compound, space group, case, functional, result, measured
LaGe3N5, P212121, -, r2SCAN, "electrons per atom (filled shells, Ge 4p) 1.2; band centre from the valence band top (filled shells, Ge 4p) -4.20 eV; electrons per atom (filled shells, N 2p) 4.3; band centre from the valence band top (filled shells, N 2p) -2.59 eV", -
BaYbIr2N2, P-4m2, -, HSE06, calculated band gap 0.0 eV, -
SrCo2Si2, Fddd, -, r2SCAN, plasma frequency 2.94 eV; rms Fermi velocity 3.55 ×10⁵ m/s; resistivity times mean free path 21.7 ×10⁻¹⁶ Ω m²; lowest plasma frequency 2.81 eV; highest plasma frequency 3.02 eV; resistivity times mean free path along best axis 20.5 ×10⁻¹⁶ Ω m², -
barium germanate, P-1, -, r2SCAN, energy above hull 51 meV/atom; cohesive energy 5.34 eV/atom; density 4.71 g/cm³, BaGeO3 (hexagonal): density = 4.73 g/cm³
lanthanum dicarbide, C2/c, -, r2SCAN, daylight through a 10 nm film 79 %; width of hyperbolic range 0.00 eV; mean interband ε2 from 800 to 2500 nm 12, -
Zr2InSb2, P4/mbm, -, r2SCAN, plasma frequency 2.50 eV; rms Fermi velocity 3.33 ×10⁵ m/s; resistivity times mean free path 27.6 ×10⁻¹⁶ Ω m²; lowest plasma frequency 2.32 eV; highest plasma frequency 2.82 eV; resistivity times mean free path along best axis 20.7 ×10⁻¹⁶ Ω m², -
Sr2La6Cu7FeO20, Pm, -, r2SCAN+U, "electrons per atom (filled shells, Fe 3d) 5.7; band centre from the valence band top (filled shells, Fe 3d) -5.93 eV; electrons per atom (filled shells, O 2p) 5.0; band centre from the valence band top (filled shells, O 2p) -2.91 eV", -
La6AsP5, C2/m, -, r2SCAN+rVV10, permittivity at 633 nm (ε1) 8.2; permittivity at 633 nm (ε2) 8.3, -
Mn3Fe2O8, Pmn21, -, r2SCAN+U, hole mass (along b) 2.5 m_e; hole mass (along a) 2.6 m_e; hole mass (along c) 44 m_e, -
LaCoSb2, I4/mmm, -, r2SCAN, states at the Fermi level 0.37 per eV per atom, -
K3Au3Bi2, R-3m, -, r2SCAN+rVV10, "electrons per atom (filled shells, Bi 6p) 4.1; band centre from the valence band top (filled shells, Bi 6p) -1.71 eV", -
TlTiVCl6, C2/c, -, r2SCAN+U+rVV10, mean electron mass 18.00 m_e, -
AuGa2, Fm-3m, -, r2SCAN, interband ε2 (3 eV) 12; interband ε2 (5 eV) 3.5, -
Hf4Fe2Al5, P2/m, -, r2SCAN, energy of formation -0.3 eV/atom, -
LaFe2SiP, I4mm, -, r2SCAN, "electrons per atom (filled shells, Si 3p) 3.0; band centre from the Fermi level (filled shells, Si 3p) -3.22 eV; electrons per atom (filled shells, P 3p) 3.8; band centre from the Fermi level (filled shells, P 3p) -4.33 eV", -
KCu2InCl6, R-3, -, r2SCAN+rVV10, mean Bader charge (K) 0.86 e; mean Bader charge (Cu) 0.66 e; mean Bader charge (In) 1.72 e; mean Bader charge (Cl) -0.65 e, -
V5W7, C2/m, -, r2SCAN, shear modulus 91.9 GPa; Young's modulus 247 GPa; Poisson ratio 0.34; density 14.5 g/cm³; hydrostatic bulk modulus 265 GPa; universal anisotropy index 0.37, -
CsK4AuBi2, P63/mmc, -, r2SCAN+rVV10, energy of formation -0.5 eV/atom, -
Li2CaZnF6, R3, -, HSE06, calculated band gap 8.2 eV, -
Sc3Ni2In3, P-62m, -, r2SCAN, "electrons per atom (filled shells, Sc 3d) 1.9; band centre from the Fermi level (filled shells, Sc 3d) -1.86 eV; electrons per atom (filled shells, Ni 3d) 8.9; band centre from the Fermi level (filled shells, Ni 3d) -1.91 eV; electrons per atom (filled shells, In 5s) 1.2; band centre from the Fermi level (filled shells, In 5s) -5.99 eV", -
Pd12SnSb3, P4/mmm, 119Sn nuclear gamma resonance (NGR) spectrum, r2SCAN, isomer shift against CaSnO3 or SnO2 (Sn) 1.67 mm/s; quadrupole splitting (Sn) 0.07 mm/s; field gradient Vzz (Sn) -0.86 ×10²¹ V/m²; field gradient's asymmetry (Sn) 0.00, -
KIn2PuI6, R3, -, r2SCAN+rVV10, magnetisation 0.13 T, -
C8H14I2N2, Cmce, -, r2SCAN+rVV10, distance to the next valence band 0.00 eV, -
Rb3Ce3HfS8, R-3m, -, r2SCAN+rVV10, field gradient Vzz (Rb) -6.02 ×10²¹ V/m²; field gradient's asymmetry (Rb) 0.13; quadrupole coupling size (Rb) 19.4 MHz; highest NQR line (Rb) 9.75 MHz; field gradient Vzz (Hf) 2.77 ×10²¹ V/m²; field gradient's asymmetry (Hf) 0.00, -